DFT results

slab model of the antipolar orthorhombic Pbca ZrO2 (010) surface (free-standing, 6 cation layers), O exchanged for NH on both surfaces at 2 per 51 Å² each, indexed to lattice parameters 10.1, 5.3 and 5.1 Å by LDA on r²SCAN+rVV10 geometries (remark: not checked against measurements) -> surface energy (mean of both faces, relative to the crystal and free NH3 and H2O at 0 K) 2.42 J/m², energy relative to the bulk monoclinic (P21/c) phase and free NH3 and H2O at 0 K 669.7 meV per cation, energy of the crystal that it was cut from relative to the bulk monoclinic (P21/c) phase 26.4 meV per cation, energy change from the bare film (per O replaced by NH, taking up NH3 and giving off H2O, negative if favorable) 0.986 eV
a free-standing (100) film of 6 cation layers cut from monoclinic (P21/c) HfO2, bare by r²SCAN on r²SCAN+rVV10 geometries (remark: not checked against measurements) -> surface energy (mean of both faces) 1.97 J/m², energy relative to the bulk monoclinic (P21/c) phase 556.0 meV per cation, magnitude of the difference between its faces' vacuum levels 0.00 eV